At the r2SCAN level, corundum-type V2O3 in R-3c (at 6 GPa) shows a net magnetic moment of 0.80 μB per atom.
According to MACE-MPA-0 (machine-learned potential), cubic NbPt$_{7}$ in Fm$\bar{3}$m has a bulk modulus of 253 GPa.